{"formula": "4H-SiC", "case": "vacant C site complexed with a vanadium atom occupying a Si lattice site, 4H polytype, charge -2, spin 1/2, on the hexagonal site of C and the quasi-cubic site of Si, about Cs symmetry, nucleus: C with 4 Si at 1.88 to 1.91 Å, 2.85 Å from the atom with the most spin", "xc": "HSE06 hybrid DFT", "smallest-magnitude principal value of the ¹³C hyperfine tensor [MHz]": -12.1, "intermediate-magnitude principal value of the ¹³C hyperfine tensor [MHz]": -12.4, "¹³C hyperfine principal value Azz (largest in magnitude) [MHz]": -14.6, "core-polarization contribution to the ¹³C isotropic hyperfine coupling constant [MHz]": 0.94}
{"formula": "isolated TiO₂(101) slab of 6 cation layers cleaved from bulk anatase (I41/amd)", "case": "2×1 cell, bare, doped with 1 Ge for Ti per 39 Å² cell, dopants in the outermost cation layer", "xc": "PBEsol on r²SCAN+rVV10 geometries", "remark": "the same calculation in r2SCAN+rVV10 missed its lab check", "Ge segregation energy relative to the film centre, negative when favourable [eV per Ge]": 0.084}
{"formula": "amorphous multicomponent oxide with In, Ga and Zn cations in a mole ratio of 1:2:1", "case": "O atom (bonded to 3 Ga and 1 Zn; to 2 Ga and 1 Zn without the defect; 3.84 Å from the defect) at interstitial H (charge +1; as a hydroxyl; nearest metals Ga at 2.5 Å, Ga at 2.5 Å, Zn at 2.9 Å, In at 3.0 Å and In at 3.9 Å)", "xc": "LAK on r²SCAN geometries", "remark": "such values missed their lab check; a learned potential made the glass", "¹⁷O quadrupole coupling C_Q (eQV_zz/h) [MHz]": 5.37}
{"formula": "Si dangling bond with two Si back bonds and one O back bond near the Si(001)/HfSiO₄ interface after H addition", "case": "0.6 Å into the Si from interface 2, the lower (001) face of Si against HfSiO4", "xc": "HSE06 hybrid DFT", "remark": "one site in one model; a lower structure may be missing; this method missed its lab check", "binding energy referenced to interstitial hydrogen 7.9 Å inside the silicon (positive when bound, Fermi level at the silicon valence band edge) [eV]": 1.72, "BE vs. interstitial H at depth 7.9 Å in Si (EF at Si midgap, positive = bound) [eV]": 2.66, "Eb (relative to H_i at 7.9 Å depth in Si, EF = EC of Si, positive if bound) [eV]": 2.53}
{"formula": "reaction Ir(C2H4)2(acac)* → Ir(CH3C(O)CC(CH3)O)(C2H4)2* + H* on Ir(111) precovered with 7.4 Si per nm²", "case": "1.61 nm² cell, acac: acetylacetonate", "xc": "optB88-vdW//rev-vdW-DF2", "remark": "the same calculation in rev-vdW-DF2 missed its lab check on clean surfaces' barriers; the clean surface's value is doubtful", "change in transition-state energy from the clean surface, with both energies relative to the gas [eV]": 0.00}
{"formula": "chlorine volume diffusion in crystalline fcc rhodium", "xc": "r2SCAN meta-GGA", "remark": "this method missed its lab check", "energy difference between substitutional Cl and the most stable state of Cl there [eV]": 0.00, "energy difference between the substitutional Cl–vacancy pair on Rh sites and the most stable state of Cl there [eV]": 0.44, "energy of interstitial or interstitialcy Cl above the most favourable Cl configuration there [eV]": 2.51}
{"formula": "V_O + N near the interface of o-HfO₂(100) on amorphous SiO₂", "case": "0.7 Å into the orthorhombic HfO2 from interface 1", "xc": "TASK", "remark": "one site in one model; shallow levels aren't counted; the defect moves or rebonds away from this site; includes a wider rearrangement of the stack; a more oxidized form may be more stable; its depth differs with its charge", "lowest-energy charge state with the Fermi level at the valence-band maximum of orthorhombic HfO₂ [e]": 5, "most stable charge state for EF at the conduction band minimum of orthorhombic HfO₂ [e]": -1}
{"formula": "α-cristobalite SiO₂ (101) with a trimethylsiloxy grafting density of 2.4 nm⁻² and a surface OH density of 2.4 nm⁻²", "case": "Ti atom (bonded to 4 F, and to O of the surface) of intact adsorbed TiF4, coverage 0.61 per nm²", "xc": "PBEsol ΔSCF on r²SCAN+rVV10 geometries", "remark": "not checked against measurements; one of several forms of this termination; less sure, as electrons probably drifted into a level that the hole pulls down; less sure for a transition metal in a compound", "Ti 2p3/2 CLS relative to Ti coordinated to 4 F in an isolated TiF₄ molecule [eV]": -2.76}
{"formula": "the gas-phase protolysis Sn(CH3)(NH2)3 + NH3 → Sn(NH2)4 + CH4", "xc": "transition-state theory with Eckart tunneling on CCSD(T)//ωB97X-D3(BJ)", "remark": "the same calculation in ωB97M-V missed its lab check on rates; its basis overbinds saddles with such heavy atoms, so the barrier is probably too low", "log10 k at 100 °C (high-pressure limit, k in cm³ molecule⁻¹ s⁻¹)": -35.5, "log10 k at 200 °C (high-pressure limit, k in cm³ molecule⁻¹ s⁻¹)": -31.1, "log10 k at 300 °C (high-pressure limit, k in cm³ molecule⁻¹ s⁻¹)": -28.2, "log10 k at 400 °C (high-pressure limit, k in cm³ molecule⁻¹ s⁻¹)": -26.0}
{"formula": "gaseous Mo(N(CH3)2)3(SiHCl2)", "xc": "ωB97M-V//ωB97X-D3(BJ)", "singlet–triplet splitting E(T) − E(S) [kJ/mol]": 5.2}
{"formula": "SiH₃CH₃ adsorbed on a CoSi(100) surface terminated by cobalt and silicon and already carrying 1.9 cyclopentadienyl ligands per square nanometer", "case": "1.56 nm² cell", "xc": "r²SCAN+rVV10//rev-vdW-DF2", "remark": "the same calculation in rev-vdW-DF2 missed its lab check on clean surfaces; it may split as it lands; the slab's lower magnetic state isn't used; the clean surface's cell may differ in width", "E_ads − E_ads(clean surface), positive if weaker [eV]": 0.05}
{"formula": "BAs", "sg": "F-43m", "case": "in shear on (111) along [1-10], other stresses relaxed", "xc": "r2SCAN meta-GGA", "remark": "on a k-mesh that may miss the band edges", "calculated band gap at 0% shear strain [eV]": 1.37, "calculated band gap at 1.4% shear strain [eV]": 1.21, "calculated band gap at 3.5% shear strain [eV]": 0.96, "calculated band gap at 7% shear strain [eV]": 0.53, "calculated band gap at 10.5% shear strain [eV]": 0.08, "calculated band gap at 14% shear strain [eV]": 0.00}
{"formula": "interstitial H near the interface of HfO2 on Ge(001)", "case": "0.2 Å into the amorphous HfO2 from interface 1, the upper (001) face of Ge against HfO2, bonded to 1 O at charge +1, bonded to 1 O at charge -1", "xc": "HISS", "remark": "one site in one model; one charge is only metastable; includes a wider rearrangement of the stack; the H stays a proton, with its electrons on the stack's own atoms; not converged with the cell's size; the same calculation in HSE06 missed its lab check", "defect level (+1/0) above EV of germanium [eV]": 1.23}
{"formula": "reaction Al(N(CH3)2)I2* → Al(N(CH3)2)I* + I* on Al/Cu-terminated η2-CuAl(001) (axes b < c < a)", "xc": "RPBE//rev-vdW-DF2", "remark": "this method puts whole depositions too far uphill", "reaction energy at infinite separation of the adsorbed species [eV]": -0.19}
{"formula": "AlCl₃ adsorbate on Al-terminated Al₃Ta(110) bearing 15.1 F atoms nm⁻²", "case": "1.4 nm² cell", "xc": "rev-vdW-DF2", "remark": "the surface itself rearranges; the layer rearranges into a lower form than its reference; it may split as it lands; the search may have missed a lower arrangement of the layer; may include a further rebuilding of the surface", "shortest Cl–Al bond length between adsorbate and surface [Å]": 2.25, "longest Al–Cl bond in the adsorbed species [Å]": 2.31}
{"formula": "a-InZnO (In:Zn = 1:1)", "case": "O atom (bonded to 3 In; 3.63 Å from the defect) at an O vacancy (charge +2; the missing O was bonded to 3 In and 1 Zn; nearest metals Zn at 1.8 Å, In at 2.5 Å, In at 2.7 Å, In at 2.7 Å and Zn at 3.0 Å)", "xc": "LAK on r²SCAN geometries", "remark": "such values missed their lab check; a learned potential made the glass; includes a lasting rearrangement of the glass", "¹⁷O quadrupole coupling C_Q (eQV_zz/h) [MHz]": 5.48}